Compound & Case & Functional & Remark & log10 of the equilibrium fractional coverage by the intact molecule at 250 °C, ignoring reactions \\
\hline
methylated amorphous SiO$_{2}$ with 2.8 × 10¹⁴ Si-CH$_{3}$/cm² and 1.4 × 10¹⁴ OH/cm² (SiOCH model) & RuO4 adsorbed on a full inhibitor layer of HCOOH (bound by HCOOH + OH* → CHO2* + H2O; 1.4 per nm²), supercell area 1.45 nm², p$_{gas}$ = 10 Pa & transition-state theory on rev-vdW-DF2//r2SCAN+rVV10 & not checked against measurements; one patch of a glass that a learned potential made; the slab may have a lower form; with estimated vibrations & -8.5 \\